Simulation summary

Crystal & Symmetry & Theory & Average volume per atom [Å^3/atom] \\
\hline
Zn₂SnGeN₄ & Pmn2₁, no. 31 & DFT-r2SCAN & 12 \\